Simulation summary

DFT-r2SCAN gives orthorhombic calcium peroxide (CaO2) in Immm, No. 71 an O 2p orbital occupancy per atom of 4.7 and a band center ε_2p − E_VBM of occupied O states of -3.39 eV.
DFT-r2SCAN predicts that monoclinic CuPdTeO6 in C2/c, No. 15 has a formation energy from the elements of -0.75 eV/atom.
DFT-r2SCAN predicts that orthorhombic RhPd5In6 in Cmmm, No. 65 has a Re(ε) at 633 nm of -2.4 and a dielectric loss factor ε″ at 633 nm wavelength of 5.2.
r2SCAN+rVV10 gives SrPtAuBi2 in P21/m a Bi 6p orbital occupancy per atom of 3.6 and an occupied Bi 6p band center relative to the Fermi level of -3.31 eV.